Simulation summary

[r2SCAN+U+rVV10] C10H16Eu2Mo4N2O22 [P1]: net spin moment = 0.1 μB/atom
[r²SCAN] Mg2Pd [Fd-3m]: yellowness (b*) = 8
[r2SCAN+SOC] As4CrLa2Rh3 [P-4m2]: lanthanum orbital moment m_orb for S ∥ c = -0.006 μB, chromium orbital moment m_orb for S ∥ c = -0.011 μB, orbital moment of Cr for a-axis magnetisation = 0.002 μB
[r²SCAN] Ca2Ge4IrPd3 [P-4m2]: V_zz(Ir) = -0.57 ×10²¹ V/m², Ir quadrupolar asymmetry parameter η_Q = 0.00
[GW (G0W0 from r2SCAN)] chalcopyrite AlCuTe2: computed direct gap E_g^dir = 2.46 eV, computed SOC-corrected band gap = 2.32 eV, computed lowest direct energy gap with spin–orbit effects = 2.32 eV [measured: band gap 2.06 eV, band gap 2.06 eV (approximate)]
[r2SCAN+rVV10] InSe3 [P1]: square root of the per-axis mean-square displacement (MSD) of In at 298 K = 0.134 Å, square root of the per-axis mean-square displacement (MSD) of Se at 298 K = 0.133 Å
[r²SCAN] YFeIrO6 [P-31c], 193Ir Mössbauer spectrum: nuclear quadrupole splitting of Ir = 0.53 mm/s, V_zz(Ir) = 3.46 ×10²¹ V/m², Ir quadrupolar asymmetry parameter η_Q = 0.00
[r2SCAN+rVV10] FeSe3V [P2_1]: V_zz(Fe) = 4.15 ×10²¹ V/m², Fe quadrupolar asymmetry parameter η_Q = 0.35, V_zz(V) = -5.45 ×10²¹ V/m², V quadrupolar asymmetry parameter η_Q = 0.78, size of the V NMR quadrupolar coupling C_Q = 6.85 MHz, highest zero-field quadrupole resonance frequency of the V nuclei = 1.37 MHz
[HSE] a-O-Nb (28.6 at.% Nb, balance O), interstitial B (B_i), mean over sites (remark: this method missed its lab check; a learned potential made the glass; only 1 of 6 sites gave a value): vertical charge transition level above the VBM, charge +1 to +2 = 2.54 eV, vertical (Franck–Condon) +1 → +2 transition level below the CBM = 1.76 eV
[HSE06+SOC] B2Ca2O5 [P2_12_12_1], holes (remark: The holes are so heavy that they may hop rather than move in bands, which the calculation assumes): thermoelectric power (TEP) at 300 K with doping of 1e+18 per cubic centimetre = 725 μV/K, thermoelectric power (TEP) at 300 K with doping of 1e+19 per cubic centimetre = 527 μV/K, thermoelectric power (TEP) at 300 K with doping of 1e+20 per cubic centimetre = 328 μV/K, thermoelectric power (TEP) at 300 K with doping of 1e+21 per cubic centimetre = 129 μV/K
[r2SCAN+rVV10 with HSE06 band edges] Au2O10Se3 [Cmc2_1], O vacancy (VO), site 4a at 0 0.29 0.81, in equilibrium with the phases into which the crystal would decompose (remark: further charges may be stable): defect formation energy of the +2 charge state for E_F at the valence band edge = -0.74 eV, defect formation energy of the 0 charge state for E_F at the valence band edge = 0.42 eV
[r²SCAN] AuPd3Sn4Sr2 [P-4m2]: V_zz(Au) = 4.19 ×10²¹ V/m², Au quadrupolar asymmetry parameter η_Q = 0.00